{"formula": "CaBi4O9", "sg": "P2/c", "xc": "DD-RSH-CAM with spin-orbit coupling", "theoretical Eg^dir − Eg (DD-RSH-CAM) [eV]": 0.27}
{"formula": "monoclinic Cu2SiS3", "sg": "No. 9", "xc": "strained cells' stresses (r2SCAN)", "longitudinal elastic constant cl (input to AMSET) [GPa]": 142}